Computed values

formula	system	functional	result
GaN, layered hexagonal, buckling suppressed by constraint, cation-site dopants Mg (16.7%) and Ti (16.7%)	pinned to the wurtzite polymorph's (0001) surface mesh, biaxial in-plane strain of +2%, cation disorder from a single Ga$_{32}$Mg$_8$Ti$_8$N$_{48}$ SQS	r2SCAN+rVV10	effective coordination number of gallium 3.4; average bond length of Ga 1.910 Å; effective coordination number of magnesium 4.0; average bond length of Mg 2.036 Å; effective coordination number of titanium 3.9; average bond length of Ti 1.930 Å
Cr-substituted GaN in the zinc blende structure, with a Cr cation site fraction of 8.33%	cell and ions relaxed to zero stress, single Ga$_{44}$Cr$_4$N$_{48}$ SQS cell	r2SCAN+rVV10	effective coordination number of gallium 4.0; average bond length of Ga 1.945 Å; effective coordination number of chromium 4.0; average bond length of Cr 1.949 Å; effective coordination number of nitrogen 4.0; average bond length of N 1.945 Å